{"compound": "Hf2AlC MAX phase", "space_group": "P63/mmc", "method": "PBEsol", "density of states N(E) averaged over approximately E_F ± 0.2 eV [states/eV per atom]": 0.301, "modulus of rigidity (Hill average) [GPa]": 111.8, "modulus of elasticity (Hill average) [GPa]": 266.2, "elastic stiffness constant C11 [GPa]": 304.6, "elastic stiffness constant C12 [GPa]": 68.15, "elastic stiffness constant C13 [GPa]": 70.31}
{"compound": "La2PdRh2(100) surface", "space_group": "Immm", "system": "9.1 Å film", "method": "HSE06", "density of states N(E) averaged over approximately E_F ± 0.2 eV [states/eV per atom]": 0.457}
{"compound": "B2MoSc(010) surface", "space_group": "Amm2", "system": "8.1 Å film", "method": "rev-vdW-DF2", "density of states N(E) averaged over approximately E_F ± 0.2 eV [states/eV per atom]": 0.665}
{"compound": "AlAuNiZr(10-10) surface", "space_group": "P-3m1", "system": "3.7 Å film", "method": "r²SCAN+SOC", "density of states N(E) averaged over approximately E_F ± 0.2 eV [states/eV per atom]": 0.703}